Calculated properties

Formula; System; Theory; Remark; Result
aqueous-phase hydrolysis of the Ge-Si linkage by water in the Ge(SiH₃)(OH)₂-SiH₃ cluster representing SiGe; 4 further explicit waters, in pure water, associative path; PBE0-D3(BJ)/SMD//B3LYP-D4; "this method missed its lab check; in ωB97M-V/SMD it lies below a neighboring minimum, so is no barrier from that side"; free energy of TS1 with respect to the isolated reactants at 25 °C (Ge–O formation with 2 H transfers) 79.4 kJ/mol
scission of the Si–N bond of SiF₂–NH in the SiNx ring cluster SiF₂NH(SiH₂NH) by HF accompanied by H₃O⁺ in aqueous solution; 3 further explicit waters, etchant at 1 mol/L, its parts already together, associative path; r2SCAN-D4/SMD//B3LYP-D4; "this method missed its lab check; in ωB97M-V/SMD it lies below a neighboring minimum, so is no barrier from that side"; free energy of TS1 (Si–F formation with H transfer) relative to the isolated reactants at 25 °C 25.2 kJ/mol
aqueous cleavage of the Zn-O bond of Zn(OH)(H2O)2-OZn(OH)(H2O)2 (a cluster model of an oxide of In, Ga, Zn or Sn, such as IGZO or ITO) by HO2⁻ (keeping its O-O bond); 3 further explicit waters, etchant at 1 mol/L, a path on which the metal first binds the new group; r2SCAN-D4/SMD//B3LYP-D4; "this method missed its lab check; in ωB97M-V/SMD it lies below a neighboring minimum, so is no barrier from that side; includes the metal's uptake of water; the metal may hold too few waters; forms with a further bridge, which can be much lower, were left out"; free energy of TS1 (Zn–O formation with H transfer) relative to the isolated reactants at 25 °C -44.4 kJ/mol
reaction of the OH⁻ anion with Si(OSiH₃)₂F–OSiH₃ (model compound for SiO₂) that cleaves the Si–O linkage in water; 3 further explicit waters, etchant at 1 mol/L, associative path; LC-ωPBE-D3(BJ)/SMD//B3LYP-D4; "this method missed its lab check; no saddle was found, so a constrained structure stands in for it"; G_rel of the 1st TS (forming Si–O bond, 25 °C, zero at separated reactants) 44.7 kJ/mol
Ge–N bond-breaking step in wet etching of surface-oxidized germanium nitride by aqueous HF with H₃O⁺ (GeF₃-NHGe(OH)₃ cluster); 3 further explicit waters, etchant at 1 mol/L, its parts already together, associative path; PBE0-D3(BJ)/SMD//B3LYP-D4; "this method missed its lab check; in ωB97M-V/SMD it lies below a neighboring minimum, so is no barrier from that side"; G_rel of the 1st TS (forming Ge–O bond, 25 °C, zero at separated reactants) 25.7 kJ/mol
aqueous oxidation of the Si-Ge bond of SiH2-Ge on an edge of a ten-atom cage cut from silicon and capped with H, as on a (100) face, with Si elsewhere (a cluster model of SiGe) by H2O2; 3 further explicit waters, etchant at 1 mol/L, multistep oxidation; ωB97M-V/SMD//B3LYP-D4; "this method missed its lab check; in ωB97M-V/SMD it lies below a neighboring minimum, so is no barrier from that side"; free energy of TS1 with respect to the isolated reactants at 25 °C (Si–O formation with 2 H transfers) 96.4 kJ/mol
breaking of the silicon–silicon bond in SiF₃-Si(SiH₃)₂GeH₃ (a molecular model of SiGe) by the OH⁻ ion in water; 3 further explicit waters, etchant at 1 mol/L, associative path; PBE0-D3(BJ)/SMD//B3LYP-D4; "this method missed its lab check; no saddle was found, so a constrained structure stands in for it"; free energy of TS1 (Si–O formation with H transfer) relative to the isolated reactants at 25 °C 41.8 kJ/mol
NH₃-assisted hydrolysis of the Ge–Ge bond in the germanium cluster model GeH₂(OH)-GeH₃ in aqueous solution; 3 further explicit waters, etchant at 1 mol/L, associative path; ωB97M-V/C-PCM//B3LYP-D4; "this method missed its lab check; in ωB97M-V/SMD it lies below a neighboring minimum, so is no barrier from that side"; free energy of TS1 (Ge–O formation with H transfer) relative to the isolated reactants at 25 °C 48.0 kJ/mol
aqueous Si(OSiH₃)F₂-OSiH₃ + H₃PO₄ reaction (Si–O cleavage, SiO₂ cluster model); 2 further explicit waters, etchant at 1 mol/L, associative path; LC-ωPBE-D3(BJ)/SMD//B3LYP-D4; "this method missed its lab check; in ωB97M-V/SMD it lies below a neighboring minimum, so is no barrier from that side"; "G_rel of the 1st TS (forming Si–O bond, 25 °C, zero at separated reactants) 23.8 kJ/mol; G(TS2) − G(separated reactants) for H transfer at 25 °C 45.3 kJ/mol"
aqueous-phase Si–N bond scission by HF + H₃O⁺ in the SiCN model cluster SiF₃-NHCH₃; 3 further explicit waters, etchant at 1 mol/L, its parts already together, associative path; LC-ωPBE-D3(BJ)/SMD//B3LYP-D4; "this method missed its lab check; no saddle was found, so a constrained structure stands in for it; in ωB97M-V/SMD it lies below a neighboring minimum, so is no barrier from that side"; G_rel of the 1st TS (forming Si–O bond, 25 °C, zero at separated reactants) 35.9 kJ/mol
aqueous SiH₂(OH)-GeH₃ + F⁻ reaction (Si–Ge cleavage, SiGe cluster model); 3 further explicit waters, etchant at 1 mol/L, associative path; r2SCAN-D4/SMD//B3LYP-D4; "this method missed its lab check; no saddle was found, so a constrained structure stands in for it"; G_rel of the 1st TS (forming Si–F bond, 25 °C, zero at separated reactants) 30.5 kJ/mol
oxidative reaction of H₂O₂ with the Si–H bond of the silicon model cluster SiH(SiH₃)₂–H in aqueous medium; 4 further explicit waters, etchant at 1 mol/L, multistep oxidation; DLPNO-CCSD(T)/CBS//B3LYP-D4 plus ωB97M-V/SMD solvation; "this method missed its lab check; in ωB97M-V/SMD it lies below a neighboring minimum, so is no barrier from that side"; free energy of TS1 with respect to the isolated reactants at 25 °C (Si–O formation with 2 H transfers) 111.3 kJ/mol
Si–H oxidation in SiH(SiH₃)₂–H (Si model cluster) by HO₂⁻(aq); no further explicit waters, etchant at 1 mol/L, multistep oxidation; LC-ωPBE-D3(BJ)/SMD//B3LYP-D4; "this method missed its lab check; in ωB97M-V/SMD it lies below a neighboring minimum, so is no barrier from that side; with so few waters the separated reactants lie too high, so the etchant seems too reactive"; G_rel of the 1st TS (forming Si–O bond, 25 °C, zero at separated reactants) 29.4 kJ/mol
rupture of the silicon-silicon bond in SiH(OSiH₃)₂-SiH₃ (a molecular model of native oxide on Si) on attack by the OH⁻ ion in water; 3 further explicit waters, etchant at 1 mol/L, associative path; ωB97M-V/C-PCM//B3LYP-D4; this method missed its lab check; free energy of TS1 (Si–O formation with H transfer) relative to the isolated reactants at 25 °C 34.1 kJ/mol
the aqueous cleavage of the Si-N bond of Si(NH2)2F-NHSiH3 (a cluster model of silicon nitride) by H3PO4 with H3O⁺; 3 further explicit waters, etchant at 1 mol/L, its parts already together, associative path; LC-ωPBE-D3(BJ)/SMD//B3LYP-D4; "this method missed its lab check; in ωB97M-V/SMD it lies below a neighboring minimum, so is no barrier from that side"; G_rel of the 1st TS (forming Si–O bond, 25 °C, zero at separated reactants) -8.2 kJ/mol
Si(CH₃)(NH₂)₂-NHSiH₃ + 2 HF reaction (aqueous, Si-N cleavage, SiCN cluster model); 3 further explicit waters, etchant at 1 mol/L, its parts already together, associative path; r2SCAN-D4/SMD//B3LYP-D4; "this method missed its lab check; in ωB97M-V/SMD it lies below a neighboring minimum, so is no barrier from that side"; "G_rel of the 1st TS (forming Si–F bond, 25 °C, zero at separated reactants) -1.6 kJ/mol; Gibbs free energy of TS2 (2 H transfers) relative to the separated reactants at 25 °C -49.7 kJ/mol"
the aqueous cleavage of the Si-N bond of SiF3-NHSi(NH2)3 (a cluster model of silicon nitride) by water; 3 further explicit waters, in pure water, associative path; ωB97M-V/SMD//B3LYP-D4; "this method missed its lab check; the vibrations don't confirm a saddle"; G_rel of the 1st TS (forming Si–O bond, 25 °C, zero at separated reactants) 23.7 kJ/mol
reaction Ge(GeH₃)₃-GeH₃ + NH₂O⁻ (Ge-Ge cleavage, aqueous, Ge cluster model); 3 further explicit waters, etchant at 1 mol/L, direct path with no adduct; ωB97M-V/C-PCM//B3LYP-D4; "this method missed its lab check; no saddle was found, so a constrained structure stands in for it"; Gibbs free energy of the first transition state (Ge-O bond formation and Ge-Ge bond cleavage) relative to the separated reactants at 25 °C 95.1 kJ/mol
aqueous GeH(SiH₃)₂-OH + F⁻ reaction (Ge–O cleavage, SiGe cluster model); 3 further explicit waters, etchant at 1 mol/L, associative path; PBE0-D3(BJ)/SMD//B3LYP-D4; "this method missed its lab check; no saddle was found, so a constrained structure stands in for it"; G_rel of the 1st TS (forming Ge–F bond, 25 °C, zero at separated reactants) 63.0 kJ/mol
reaction of the HF₂⁻ anion with SiHF₂–GeH₃ (model compound for SiGe) that cleaves the Si–Ge linkage in water; 3 further explicit waters, etchant at 1 mol/L, associative path; ωB97M-V/SMD//B3LYP-D4; this method missed its lab check; G_rel of the 1st TS (forming Si–F bond, 25 °C, zero at separated reactants) 18.0 kJ/mol
aqueous-phase Si–N bond breaking by HF in silicon nitride modeled by the SiF₃-N(SiH₃)₂ cluster; 4 further explicit waters, etchant at 1 mol/L, associative path; r2SCAN-D4/SMD//B3LYP-D4; "this method missed its lab check; in ωB97M-V/SMD it lies below a neighboring minimum, so is no barrier from that side"; free energy of TS1 (Si–F formation with H transfer) relative to the isolated reactants at 25 °C 27.6 kJ/mol
aqueous-phase Si–N bond cleavage of Si(SiH₃)₂(NH₂)–NHSiH₃ (Si-rich nitride cluster) by H₃PO₄; 3 further explicit waters, etchant at 1 mol/L, associative path; ωB97M-V/C-PCM//B3LYP-D4; "this method missed its lab check; no saddle was found, so a constrained structure stands in for it"; "G_rel of the 1st TS (forming Si–O bond, 25 °C, zero at separated reactants) 27.7 kJ/mol; ΔG‡ for Si-N bond cleavage via TS3 measured from the separated reactants at 25 °C -6.8 kJ/mol"
Si-Si oxidation in the Si(SiH₃)(OH)₂-SiH₃ silicon cluster model by H₂O₂(aq); 4 further explicit waters, etchant at 1 mol/L, multistep oxidation; ωB97M-V/C-PCM//B3LYP-D4; "this method missed its lab check; in ωB97M-V/SMD it lies below a neighboring minimum, so is no barrier from that side"; free energy of TS1 (Si–O formation with H transfer) relative to the isolated reactants at 25 °C 71.1 kJ/mol
the aqueous cleavage of the Si-H bond of SiH(GeH3)2-H (a cluster model of SiGe) by NH2O⁻; 3 further explicit waters, etchant at 1 mol/L, associative path; PBE0-D3(BJ)/SMD//B3LYP-D4; "this method missed its lab check; no saddle was found, so a constrained structure stands in for it"; G_rel of the 1st TS (forming Si–O bond, 25 °C, zero at separated reactants) 29.9 kJ/mol